formula, space group, system, theory, result
W2Mo2P3Te2, "R3m, No. 160", -, r2SCAN+D4, volume 17.8 Å3/atom
Al7Sn2GeSiSb7, P3m1, -, r2SCAN+rVV10, volume 28.9 Å3/atom
Sr11GaSb9, "Iba2, No. 45", temperature: 300, r2SCAN+rVV10, "proportion of heat-carrying phonon scattering due to four-phonon interactions in an r2SCAN BTE calculation at 300 K 8.4 %; Λ50 at 300 K (phonon BTE, r2SCAN) 23.8 nm"
ordered W0.5Mo0.5O3, "R3, No. 146", temperature: 300, r2SCAN, "lattice thermal conductivity along the c axis at 300 K (BTE, r2SCAN) 4.49 W/m·K"